Simulation summary

Crystal & System & Method & Remark & Shortest bond from adsorbate W to surface Mo [Å] \\
\hline
W(CO)₆ on clean Mo(110) & coverage 0.89 × 10¹⁴ cm⁻², molecular state & vdW-DF2 & partly dissociated, with a bond stretched by over 18% & 2.80 \\